Computed values

Compound, Symmetry, Case, Functional, Remark, Result
CdPtV6, "Pm-3, no. 200", -, PBEsol, "doubtful: the average over energy may be far from the value at the Fermi level itself, and can even change the other way", electronic density of states near the Fermi level (within about 0.2 eV) 1.395 states/eV per atom
HfMoO6Ta2, "R3, no. 146", -, vdW-DF-cx, -, electronic density of states near the Fermi level (within about 0.2 eV) 0.683 states/eV per atom; highest spin magnetic moment among all atomic sites 0.000 μB
B4InN5, "I-4m2, no. 119", -, HSE06, -, lowest Γ-point phonon frequency excluding acoustic modes (imaginary reported as negative) 135.5 cm⁻¹
Co2NiSi3P6, C2, -2.4% biaxial strain in the (010) plane, PBEsol, -, lowest Γ-point phonon frequency excluding acoustic modes (imaginary reported as negative) 53.41 cm⁻¹
Al4HfV2, "I4/mmm, no. 139", -, PBEsol, -, incompressibility 139 GPa
CoFeGe2Sc, "I-4m2, no. 119", -0.75% biaxial strain in the (001) plane, MACE-MPA-0 (machine-learned potential), -, mean atomic volume 14.8 A^3/atom
SSeSr2, "R3m, no. 160", -, HSE06, -, calculated electronic band gap 3.32 eV
AlMg2NaS4, "I-42m, no. 121", -, r2SCAN+D4, -, lowest Γ-point phonon frequency excluding acoustic modes (imaginary reported as negative) 116.0 cm⁻¹; mean clamped-ion dielectric constant 3.750; direction-averaged n(0) 1.936; double refraction (ne − no) 0.015